Task: estimate the DFT (PBEsol) result for Ir3Co4 (space group Immm) (under 6 GPa pressure).
Answer: density of states within about 0.2 eV of the Fermi energy 1.283 states/eV per atom, spin polarization near the Fermi level -5.67 % and maximum site-projected spin moment 1.012 μ_B

Q: What does hybrid DFT (HSE06) give for Ta4Ni (space group I4/m)?
A: The density of states within about 0.2 eV of the Fermi energy is 0.804 states/eV per atom.

Q: What does MVS give for V5Al4 (space group I4/mmm)?
A: The density of states within about 0.2 eV of the Fermi energy is 0.541 states/eV per atom.

Task: estimate the rev-vdW-DF2 result for Pd5SnTe2 (space group I4/mmm) ((001) plane strained biaxially by +2%, remaining dimensions unchanged).
Answer: density of states within about 0.2 eV of the Fermi energy 0.470 states/eV per atom, total energy per atom referenced to zero strain 7.165 meV atom⁻¹ and mean biaxial stress (tension positive) 2.458 GPa